First-principles data

Within HSE06+D3(BJ), a single O vacancy near where noncrystalline Al2O3 meets the (001) face of SnO (2.7 Å into the SnO from interface 1) (remark: one site in one model; one charge is only metastable; includes a wider rearrangement of the stack; a lower state of another sort isn't counted; this method missed its lab check) is found to have a thermodynamic charge transition level ε(+2/+1) referenced to the SnO valence band maximum of 1.09 eV and a thermodynamic charge transition level ε(+2/0) referenced to the SnO valence band maximum of 1.01 eV.